Simulation summary

At the r²SCAN level, GaAl₃BN₅ [R3m] shows a mean atomic volume of 10 A^3/atom.
At the rSCAN level, InSbF₆ [R-3] shows a directional harmonic mean hole mass ⟨1/mh*⟩⁻¹ of 3.584 m0.
At the r²SCAN level, WMoCr₂C₂ [Pm] shows a unit cell dimension a of 4.547 angstrom, a cell parameter along the b axis of 2.917 angstrom, a lattice constant c of 5.037 angstrom, a calculated density of 10.15 g/cc, a nearest-neighbor distance averaged over all atoms of 2.016 angstrom and a lattice angle β of the conventional cell of 93.72 deg.
At the r²SCAN level, CoRuNi₂ [Pmm2] (P4mm order) shows a magnetic moment per atom of 0.8 μB per atom.